crystal & symmetry & functional & lowest zone-centre optic mode frequency (negative when imaginary) [1/cm] \\
\hline
ordered Cd$_{0.8}$Hg$_{0.2}$S$_{0.2}$Te$_{0.8}$ & No. 160 & PET-OMAD-S (machine-learned potential) & 17.58 \\
ordered ZnS$_{0.8}$Te$_{0.2}$ & No. 82 & MACE-MPA-0 (machine-learned potential) & 79.26 \\
Fe$_{2}$CoNi$_{4}$ intermetallic & No. 160 & DFT-PBEsol & 53.55 \\
copper zinc arsenide CuZnAs & No. 216 & PET-OMAD-S (machine-learned potential) & 124.7 \\